Computed values

rhombohedral aluminum carbide, Ge dopant on an Al site (site 2 of 2), sublattice concentration 1/16
functional: DFT (PBEsol)
computed widest gap in the density of states around E_F: 0.733 eV
computed HOMO-LUMO gap: 0.000 eV
measured: undoped Al4C3 (R-3m): band gap = 3.0 eV (approximate value)

In2NAs (R3m, No. 160), O dopant on a N site, 1 in every 7, with -2% equibiaxial strain parallel to (0001) in the ordered crystal's frame
functional: PBE+D3(BJ)
remark: doubtful: it includes the strain energy of another functional's geometry
ΔE_sub: -2.31 eV

triiron aluminide (Fm-3m, No. 225), (110) facet, 6.0 Å thin film
functional: MACE-MPA-0 (machine-learned potential)
surface energy: 2.08 J/m2

TiGeSi (Fdd2, No. 43), (010) facet, 10.7 Å thin film
functional: CHGNet 0.3.0 (machine-learned potential)
surface energy: 0.87 J/m2

Pt2GeSi (Pmma, No. 51)
functional: PET-OMat-S (machine-learned potential)
bulk modulus B: 156 GPa

TlInI2, atomically thin sheet
functional: HSE06 hybrid DFT
computed electronic band gap: 2.90 eV

SrCu2Sb2 (P4/nmm, No. 129), neutral Sr-site vacancy, 30-site supercell, all Δμ = 0 relative to the elemental phases
functional: DFT (PBEsol)
energy of formation: 3.41 eV

GeSb2Se2Te2 (R3m), sheet, 1 layer
functional: MS2
remark: doubtful
EA: 4.92 eV

YScInN3 (Imm2, No. 44), (010) facet, 9.4 Å thin film
functional: HSE06 hybrid DFT
computed electronic band gap: 2.34 eV

AlBCO (P3m1), sheet, 1 layer
functional: rev-vdW-DF2
cleavage energy: 0.41 J/m2

Si3GeSn2 (Imm2, No. 44), neutral Sn-site vacancy (next to 2 Si and 2 Sn), supercell of 30 atoms
functional: DFT (PBEsol)
average DOS within approximately ±0.4 eV of the Fermi level: 0.154 states/eV per atom

B2NP (R3m, No. 160), (11-20) facet, 10.2 Å thin film
functional: HSEsol
remark: doubtful: the step to a band edge, which was taken from another method's bands, may not hold here
computed electronic band gap: 0.73 eV

GeAlAsSe (P4/mmm, No. 123), neutral As antisite on the Se site, 32-site supercell, all Δμ = 0 relative to the elemental phases
functional: DFT-LDA
remark: doubtful: it includes the strain energy of another functional's geometry
energy of formation: 0.73 eV

MgO (Fm-3m)
functional: WC
computed electronic band gap: 4.43 eV
measured: band gap = 7.8 eV (rock-salt, approximate)

wurtzite GaN (P63mc), (10-10) surface, 11.0 Å film
functional: DFT (PBE)
remark: doubtful: it includes the strain energy of another functional's geometry
surface energy: 1.78 J/m2

CdZnSe2 (R3m), (11-20) surface, 8.3 Å film
functional: DFT (PBEsol)
EA: 4.16 eV

SrMg2N2 (P-3m1, No. 164), (11-20) facet, 3.6 Å thin film
functional: DFT (PBE)
EA: 2.63 eV

SnGeSe2 (P21/m, No. 11), atomically thin sheet, layer count 1
functional: rev-vdW-DF2
computed electronic band gap: 1.03 eV

CuAu-ordered GaAlN2 (P-4m2), neutral O interstitial, 32-atom cell
functional: WC
computed widest gap in the density of states around E_F: 2.261 eV
computed HOMO-LUMO gap: 2.261 eV

MoSi2, (001) film, about 8 Å thick, with Al for the outermost Si
functional: rev-vdW-DF2
average DOS within approximately ±0.2 eV of the Fermi level: 0.713 states/eV per atom

InGaSSe (P3m1, No. 156)
functional: PBE+D3(BJ)
effective mass of electrons: 0.13 m₀

CoNiGeSi (P21/m, No. 11), (010) facet, 4.9 Å thin film
functional: DFT (PBEsol)
average nearest-neighbor distance: 2.249 Å
film thickness (nucleus to nucleus): 3.214 Å
minimum interatomic distance: 2.213 Å

calcite CaCO3 (R-3c)
functional: B3LYP
computed electronic band gap: 7.35 eV

Sn3GeO8 (Immm), neutral Sn vacancy (site 2 of 2), 24-atom cell
functional: r2SCAN+D3(BJ)
total magnetic moment per cell: 4 μ_B
maximum site-projected spin moment: 0.542 μ_B